| Compound | Space group | Functional | CBM effective mass [m_e] |
|---|---|---|---|
| AlInGa4N6 | Cmm2 | r²SCAN | 0.15 |